First-principles data

[PBEsol] tantalum phosphide (space group P-6m2): atomic volume = 15.5 Å³ per atom
[GFN1-xTB (tight binding)] B3N2P (space group I-4m2): softest optical mode frequency at q = 0 (negative if unstable) = 328.4 cm^-1